Compound  Symmetry  Case  Method  Remark  Result
post-perovskite calcium iridate  -  -  DFT (PBEsol)  doubtful  DOS spin polarization near E$_F$ -5.39 %
Mn2Fe4SnSi  P4/mmm  1 + 1 superlattice  DFT (PBEsol)  doubtful: the average over energy may be far from the value at the Fermi level itself, and can even change the other way  DOS spin polarization near E$_F$ 61.88 %
Mn$_2$Ga$_2$Se$_5$  -  sheet, two stacked monolayers, same orientation, selenium above deeper-lying selenium  r2SCAN+rVV10  doubtful  DOS spin polarization near E$_F$ 75.35 %
CrRh$_3$Zn$_2$  #123  -  DFT (PBEsol)  -  DOS spin polarization near E$_F$ 46.49 %; maximum site-projected spin moment 2.009 μ_B